Calculated properties

* CsY5Te8 [C2/m]: r²SCAN+rVV10 number of 5p electrons per cesium atom in filled states 6.0, occupied Cs 5p band center relative to the valence band maximum -8.73 eV, number of 4d electrons per yttrium atom in filled states 1.8, number of 5s electrons per tellurium atom in filled states 1.7, occupied Te 5s band center relative to the valence band maximum -10.31 eV, number of 5p electrons per tellurium atom in filled states 4.7
* GaCo$_4$V$_3$ [P4/mmm]: r2SCAN number of 4p electrons per gallium atom in filled states 2.8, occupied Ga 4p band centre relative to E$_F$ -3.84 eV
* DyHoO2Te [P21/m]: r2SCAN number of 5s electrons per tellurium atom in filled states 1.7, occupied Te 5s band center relative to the valence band maximum -10.50 eV, number of 5p electrons per tellurium atom in filled states 4.7, occupied Te 5p band center relative to the valence band maximum -1.92 eV
* ScCa$_2$NaBr$_8$ [P2/m]: r²SCAN+rVV10 number of 3d electrons per scandium atom in filled states 1.5, number of 4p electrons per bromine atom in filled states 5.6, occupied Br 4p band center relative to the valence band maximum -1.32 eV
* BaCu2Ge2 [P4/nmm]: r2SCAN number of 5p electrons per barium atom in filled states 6.0, occupied Ba 5p band centre relative to E$_F$ -13.07 eV, number of 3d electrons per copper atom in filled states 9.7, occupied Cu 3d band centre relative to E$_F$ -3.13 eV, number of 4s electrons per germanium atom in filled states 1.7, occupied Ge 4s band centre relative to E$_F$ -8.21 eV
* Ba7Bi3N2 [Cmmm]: r²SCAN+rVV10 number of 2p electrons per nitrogen atom in filled states 4.6, occupied N 2p band centre relative to E$_F$ -1.46 eV
* ZrSe$_5$ [Cmcm]: r²SCAN+rVV10 number of 4d electrons per zirconium atom in filled states 2.9, number of 4p electrons per selenium atom in filled states 4.2, occupied Se 4p band centre relative to E$_F$ -3.42 eV
* Mo$_2$PrTlO$_8$ [P4/nnc]: r2SCAN number of 4d electrons per molybdenum atom in filled states 3.4, occupied Mo 4d band center relative to the valence band maximum -3.79 eV, number of 2p electrons per oxygen atom in filled states 4.7, occupied O 2p band center relative to the valence band maximum -2.08 eV
* InLiKF$_5$ [C2/c]: r2SCAN number of 3p electrons per potassium atom in filled states 6.0, occupied K 3p band center relative to the valence band maximum -8.93 eV, number of 5s electrons per indium atom in filled states 0.4, occupied In 5s band center relative to the valence band maximum -3.83 eV, number of 5p electrons per indium atom in filled states 0.5, occupied In 5p band center relative to the valence band maximum -2.10 eV
* Zn$_2$Pd$_3$Y [P6$_3$/mmc]: r2SCAN number of 4d electrons per yttrium atom in filled states 2.0, occupied Y 4d band centre relative to E$_F$ -2.75 eV, number of 4d electrons per palladium atom in filled states 9.5, occupied Pd 4d band centre relative to E$_F$ -3.28 eV, number of 3d electrons per zinc atom in filled states 10, occupied Zn 3d band centre relative to E$_F$ -7.36 eV
* Ir$_2$Rh$_4$Ti$_7$B$_8$ [Pm]: r2SCAN number of 2p electrons per boron atom in filled states 2.6, occupied B 2p band centre relative to E$_F$ -4.61 eV
* Cu2Cd3Br8 [C2/m]: r²SCAN+rVV10 number of 3d electrons per copper atom in filled states 9.8, occupied Cu 3d band center relative to the valence band maximum -0.80 eV, number of 4d electrons per cadmium atom in filled states 10, occupied Cd 4d band center relative to the valence band maximum -8.51 eV, number of 4p electrons per bromine atom in filled states 5.6, occupied Br 4p band center relative to the valence band maximum -3.18 eV
* C$_8$H$_{10}$K$_4$O$_{13}$ [C2]: r²SCAN+rVV10 number of 3p electrons per potassium atom in filled states 6.0, occupied K 3p band center relative to the valence band maximum -11.46 eV, number of 1s electrons per hydrogen atom in filled states 0.5, occupied H 1s band center relative to the valence band maximum -6.05 eV, number of 2p electrons per carbon atom in filled states 2.2, occupied C 2p band center relative to the valence band maximum -5.69 eV
* NpCaKBr$_6$ [P-31c]: r²SCAN+U number of 3p electrons per potassium atom in filled states 6.0, occupied K 3p band center relative to the valence band maximum -13.08 eV, number of 6d electrons per neptunium atom in filled states 1.7, number of 5f electrons per neptunium atom in filled states 4.2, occupied Np 5f band center relative to the valence band maximum -0.30 eV, number of 4p electrons per bromine atom in filled states 5.5
* Sc3Cu4Ge2 [P-62m]: r2SCAN number of 4p electrons per germanium atom in filled states 3.5, occupied Ge 4p band centre relative to E$_F$ -2.66 eV
* BaMg2Au4Al [R-3m]: r2SCAN number of 5p electrons per barium atom in filled states 6.0, occupied Ba 5p band centre relative to E$_F$ -13.76 eV, number of 5d electrons per gold atom in filled states 9.8, occupied Au 5d band centre relative to E$_F$ -5.07 eV, number of 3p electrons per aluminum atom in filled states 2.9, occupied Al 3p band centre relative to E$_F$ -4.21 eV
* C20H16Cl2N4O8Pt [P-1]: r²SCAN+rVV10 number of 2p electrons per carbon atom in filled states 2.8, occupied C 2p band center relative to the valence band maximum -4.92 eV, number of 2p electrons per oxygen atom in filled states 4.7, occupied O 2p band center relative to the valence band maximum -2.85 eV, number of 3p electrons per chlorine atom in filled states 1.4, occupied Cl 3p band center relative to the valence band maximum -7.41 eV
* C8H20Cl4N2Pb [P21/c]: r²SCAN+rVV10 number of 2p electrons per nitrogen atom in filled states 4.0, occupied N 2p band center relative to the valence band maximum -8.24 eV, number of 1s electrons per hydrogen atom in filled states 0.7, occupied H 1s band center relative to the valence band maximum -6.13 eV, number of 6s electrons per lead atom in filled states 2.0, occupied Pb 6s band center relative to the valence band maximum -6.20 eV
* TaSbO$_4$ [Pnna]: r2SCAN number of 5d electrons per tantalum atom in filled states 2.3, occupied Ta 5d band center relative to the valence band maximum -4.06 eV, number of 5s electrons per antimony atom in filled states 1.6, occupied Sb 5s band center relative to the valence band maximum -5.87 eV, number of 5p electrons per antimony atom in filled states 1.4, occupied Sb 5p band center relative to the valence band maximum -3.70 eV
* BiSn$_4$Mg$_5$ [P4/mmm]: r2SCAN number of 5s electrons per tin atom in filled states 1.8, occupied Sn 5s band centre relative to E$_F$ -7.17 eV, number of 5p electrons per tin atom in filled states 3.3, occupied Sn 5p band centre relative to E$_F$ -2.98 eV, number of 6s electrons per bismuth atom in filled states 1.9, occupied Bi 6s band centre relative to E$_F$ -11.26 eV
* C$_{10}$H$_{10}$Br$_2$Cl$_4$N$_2$O$_2$U [C2/m]: r²SCAN+rVV10 number of 4p electrons per bromine atom in filled states 4.9, occupied Br 4p band center relative to the valence band maximum -1.53 eV, number of 3p electrons per chlorine atom in filled states 5.5, occupied Cl 3p band center relative to the valence band maximum -0.86 eV
* Al$_3$Ga$_8$Y$_3$ [Immm]: r2SCAN number of 4d electrons per yttrium atom in filled states 2.2, occupied Y 4d band centre relative to E$_F$ -2.76 eV, number of 4s electrons per gallium atom in filled states 1.0, occupied Ga 4s band centre relative to E$_F$ -7.22 eV, number of 4p electrons per gallium atom in filled states 2.2, occupied Ga 4p band centre relative to E$_F$ -4.02 eV
* Cs$_2$CrN$_5$O$_{15}$ [P3$_2$21]: r²SCAN+U number of 5p electrons per cesium atom in filled states 6.0, occupied Cs 5p band center relative to the valence band maximum -5.47 eV, number of 3d electrons per chromium atom in filled states 4.1, occupied Cr 3d band center relative to the valence band maximum -1.80 eV, number of 2p electrons per nitrogen atom in filled states 1.8, occupied N 2p band center relative to the valence band maximum -7.72 eV
* Ga$_2$Ni$_6$Nd$_3$ [Im-3m]: r2SCAN number of 4p electrons per gallium atom in filled states 2.4, occupied Ga 4p band centre relative to E$_F$ -3.04 eV
* Ga$_2$In$_5$Mg$_2$ [P-1]: r2SCAN number of 5s electrons per indium atom in filled states 1.3, occupied In 5s band centre relative to E$_F$ -5.04 eV, number of 5p electrons per indium atom in filled states 2.0, occupied In 5p band centre relative to E$_F$ -3.42 eV, number of 4s electrons per gallium atom in filled states 1.3, occupied Ga 4s band centre relative to E$_F$ -5.98 eV
* Zn$_4$Yb$_8$Ba$_5$O$_{21}$ [I4/m]: r2SCAN number of 3d electrons per zinc atom in filled states 9.9, occupied Zn 3d band center relative to the valence band maximum -5.14 eV, number of 2p electrons per oxygen atom in filled states 5.1, occupied O 2p band center relative to the valence band maximum -2.22 eV
* BiSrBS$_4$ [P2$_1$/m]: r2SCAN number of 6s electrons per bismuth atom in filled states 2.0, occupied Bi 6s band center relative to the valence band maximum -9.77 eV, number of 6p electrons per bismuth atom in filled states 2.1, number of 2p electrons per boron atom in filled states 2.3, number of 3p electrons per sulfur atom in filled states 4.7, occupied S 3p band center relative to the valence band maximum -2.27 eV
* Al$_8$RhY$_2$ [P4/mmm]: r2SCAN number of 4d electrons per yttrium atom in filled states 2.7, occupied Y 4d band centre relative to E$_F$ -2.54 eV, number of 4d electrons per rhodium atom in filled states 8.5, occupied Rh 4d band centre relative to E$_F$ -3.53 eV, number of 3p electrons per aluminum atom in filled states 2.0, occupied Al 3p band centre relative to E$_F$ -3.34 eV
* Cu$_2$La$_2$Ca [P4/mbm]: r2SCAN number of 5d electrons per lanthanum atom in filled states 2.6, occupied La 5d band centre relative to E$_F$ -1.49 eV, number of 4f electrons per lanthanum atom in filled states 0.1, occupied La 4f band centre relative to E$_F$ -1.42 eV, number of 3d electrons per copper atom in filled states 9.7, occupied Cu 3d band centre relative to E$_F$ -3.15 eV
* AlFe$_2$Sc$_6$ [Immm]: r2SCAN number of 3d electrons per scandium atom in filled states 1.8, occupied Sc 3d band centre relative to E$_F$ -1.31 eV, number of 3d electrons per iron atom in filled states 6.9, occupied Fe 3d band centre relative to E$_F$ -2.31 eV, number of 3p electrons per aluminum atom in filled states 2.9, occupied Al 3p band centre relative to E$_F$ -1.83 eV
* SnAlTa$_6$ [Pm-3]: r2SCAN number of 5p electrons per tin atom in filled states 3.0, occupied Sn 5p band centre relative to E$_F$ -3.65 eV
* PtPdSb$_4$ [P2$_1$/c]: r2SCAN number of 4d electrons per palladium atom in filled states 9.2, occupied Pd 4d band centre relative to E$_F$ -3.82 eV, number of 5d electrons per platinum atom in filled states 8.9, occupied Pt 5d band centre relative to E$_F$ -3.97 eV, number of 5s electrons per antimony atom in filled states 1.7, occupied Sb 5s band centre relative to E$_F$ -9.34 eV